Calculated properties

| formula | space group | theory | bulk modulus [GPa] |
|---|---|---|---|
| zinc manganese oxide (Zn₃Mn₃O₈) | C2/m, No. 12 | r²SCAN+U | 177 |
| MgHf2Sn | P4/mmm | r2SCAN meta-GGA | 97 |
| zirconium vanadium arsenide (ZrVAs) | I4/mmm, No. 139 | r2SCAN meta-GGA | 145 |
| magnesium manganese oxide (Mg₂MnO₄) | Cmmm, No. 65 | r²SCAN+U | 134 |
| Ba₅SiSb₂ | Pnma, No. 62 | r²SCAN+rVV10 | 27 |
| Ca2TiIr4Ge3 | P-4m2 | r2SCAN meta-GGA | 146 |
| Ni₅(SeO₃)₄Br₂ | P1̄, No. 2 | r²SCAN+U | 58 |
| Ba-Pd-Pt-Zn compound BaPdPtZn | R3m, No. 160 | r2SCAN meta-GGA | 58 |
| C₂H₇FeO₈P | P2₁/c, No. 14 | r²SCAN+U+rVV10 | 47 |
| Sc4CoRu | I422 | r2SCAN meta-GGA | 88 |
| ordered Sn₀.₂₅Ge₀.₇₅S | Pm, No. 6 | r²SCAN+rVV10 | 31 |
| Hf-Ta-Nb compound HfTa₈Nb₂ | C2/m, No. 12 | r2SCAN meta-GGA | 182 |
| Pb(N3)Br | Pnma | r2SCAN meta-GGA | 28 |
| Ba3Al2N4 | Pnna | r2SCAN meta-GGA | 84 |
| cesium chloride (CsCl₄) | P2₁/c, No. 14 | r²SCAN+rVV10 | 12 |
| La-Zr-Ta-Ir compound LaZrTaIr₂ | I4̄m2, No. 119 | r2SCAN meta-GGA | 149 |
| cesium strontium niobium oxide (CsSr₂Nb₃O₁₀) | P4/mmm, No. 123 | r2SCAN meta-GGA | 97 |
| U2OsAl3 | P63/mmc | r2SCAN meta-GGA | 112 |
| calcium iron silicide (CaFeSi₂) | P2₁/m, No. 11 | r2SCAN meta-GGA | 87 |
| zirconium tin telluride (Zr₆SnTe) | Pm3̄, No. 200 | r2SCAN meta-GGA | 107 |
| barium tin phosphide (Ba₃Sn₂P₄) | P2₁/c, No. 14 | r²SCAN+rVV10 | 43 |
| La-Fe-Al compound LaFeAl | C2/m, No. 12 | r2SCAN meta-GGA | 56 |
| calcium platinum silicide (CaPtSi) | P2₁/c, No. 14 | r2SCAN meta-GGA | 65 |
| yttrium platinum silicide (Y₂Pt₆Si) | R3̄m, No. 166 | r2SCAN meta-GGA | 183 |